We ran DFT-r2SCAN on PdCuSi in P4/nmm and found that its product of resistivity and electron mean free path along the least favourable axis is 11.2 ×10⁻¹⁶ Ω m².

When Hf3Co2Cu in Cmmm is calculated with DFT-r2SCAN, the Re(ε) at 633 nm is 3.8 and the imaginary part of the dielectric constant at a wavelength of 633 nm is 16.

We ran DFT-HSE06 on AgV2F12 in P-1 and found that its calculated min. direct gap is 3.16 eV.

When Ca3BCNBr2 in Pnma is calculated with DFT-r2SCAN, the average QTAIM atomic volume of Ca is 13.5 Å^3, the average QTAIM atomic volume of B is 5.2 Å^3, the average QTAIM atomic volume of C is 25.0 Å^3, the average QTAIM atomic volume of N is 22.1 Å^3 and the average QTAIM atomic volume of Br is 33.8 Å^3.

We ran DFT-r2SCAN on TiTaRh6 in P4/mmm and found that its spectral reflectance R(λ) at 450 nm is 63 %, its spectral reflectance R(λ) at 550 nm is 61 %, its spectral reflectance R(λ) at 633 nm is 65 % and its spectral reflectance R(λ) at 650 nm is 64 %.

We ran DFT-r2SCAN on Ba3Pd3Zn in Cmcm and found that its unscreened Drude plasma energy is 2.34 eV, its minimum unscreened plasma energy over polarizations is 2.12 eV, its energy of the lowest-lying plasmon is 6.83 eV, its localized surface plasmon resonance quality factor −ε_1/ε_2 at 633 nm is 0.06, its solar absorptance at zero transmittance is 48 % and its light transmittance τ_v of a 10 nm layer is 38 %.

When Sr2VS4 in Pnn2 is calculated with r2SCAN+rVV10, the rigidity modulus is 18.0 GPa, the Young modulus is 46.8 GPa, the Poisson's ratio ν is 0.30, the crystal density is 3.31 g cm⁻³, the bulk modulus −V(∂P/∂V) is 38.7 GPa and the universal anisotropy is 0.42.

When Tl2Ti(IO3)6 in R-3 is calculated with DFT-r2SCAN, the mean Bader charge on thallium atoms is 0.86 e, the mean Bader charge on titanium atoms is 2.40 e, the mean Bader charge on iodine atoms is 2.71 e and the mean Bader charge on oxygen atoms is -1.13 e.

When Fr3Mn2Cl7 in I4/mmm is calculated with r2SCAN+U+rVV10, the in-plane (ab) electron effective mass is 0.38 m_e and the electron m* (∥ c) is 0.63 m_e.

When Sc2FeNiC in P4/mmm is calculated with DFT-r2SCAN, the d ln μ/d ln V of the magnetic moment μ is 1.73 and the bulk modulus −V(∂P/∂V) is 121 GPa.

We ran DFT-r2SCAN on Fe2PdPt in P4/mmm and found that its DOS at E_F with SOC is 0.63 per eV per atom.

We ran r2SCAN+rVV10 on Ag(NO3)2 (silver(II) nitrate) in C2/c and found that its maximum sphere-projected spin moment is 0.35 Bohr magnetons.

We ran r2SCAN+rVV10 on NiCrTe4 in P2/m and found that its n(Te 5p) per atom summed over filled states is 4.2 and its E_F-referenced center of mass of the occupied Te 5p partial DOS is -3.02 eV.

We ran DFT-r2SCAN on La2PdPtSi4 in Amm2 and found that its calculated E_g^SOC is 0.00 eV.

When MnNi5As in P4/mmm is calculated with DFT-r2SCAN, the unscreened Drude plasma energy is 4.32 eV, the minimum unscreened plasma energy over polarizations is 4.05 eV, the energy of the lowest-lying plasmon is 13.20 eV, the localized surface plasmon resonance quality factor −ε_1/ε_2 at 633 nm is 0.22, the solar absorptance at zero transmittance is 37 % and the light transmittance τ_v of a 10 nm layer is 20 %.

When Hf2PdPt3 in Pmc2_1 is calculated with DFT-r2SCAN, the average interband ε₂ between 800 and 2500 nm is 36.

When Nb3O7F in Cmmm is calculated with DFT-r2SCAN, the electron m* (∥ c) is 0.26 m_e, the conduction-band effective mass along a is 0.92 m_e and the electron mass parallel to the b-axis is 1.1 m_e.

When Sc2FeGa8 in P4/mmm is calculated with DFT-r2SCAN, the Sc 3d PDOS at E_F (states/eV/Sc atom) is 0.42, the Fe 3d PDOS at E_F (states/eV/Fe atom) is 0.79, the Ga 4s PDOS at E_F (states/eV/Ga atom) is 0.041 and the Ga 4p PDOS at E_F (states/eV/Ga atom) is 0.16.

When NbVCo2Sn2 in Pm is calculated with DFT-r2SCAN, the hull distance is 17 meV/atom, the cohesive energy (E_coh) is 4.70 eV atom⁻¹, the crystal density is 8.28 g cm⁻³ and the formation enthalpy with spin-orbit coupling is -0.185 eV atom⁻¹.

When Ca4PdAu3 in I4/mmm is calculated with DFT-r2SCAN, the n(Pd 4d) per atom summed over filled states is 9.7, the E_F-referenced center of mass of the occupied Pd 4d partial DOS is -2.72 eV, the n(Au 5d) per atom summed over filled states is 9.8 and the E_F-referenced center of mass of the occupied Au 5d partial DOS is -4.83 eV.

When CaAl2As2 in R-3m is calculated with DFT-r2SCAN, the bandgap pressure coefficient α_P is -36.2 meV/GPa, the calculated change in band gap per unit volumetric strain is 2.31 eV, the calculated direct-gap volume deformation potential a_V is -6.12 eV and the bulk modulus −V(∂P/∂V) is 63.9 GPa.

We ran r2SCAN+U on YCrW2O8 in P2/c and found that its valence-band effective DOS at 300 K is 1.7e+20 cm⁻³, its splitting between the top valence band and the next same-spin band is 0.12 eV and its energy separation between the spin-up and spin-down valence-band maxima is 2.31 eV.

We ran DFT-r2SCAN on TiFeNiIr in Pmmm and found that its average interband ε₂ between 800 and 2500 nm is 25.

When MnZrO3 in R-3 is calculated with r2SCAN+U, the bulk elastic modulus is 156 GPa.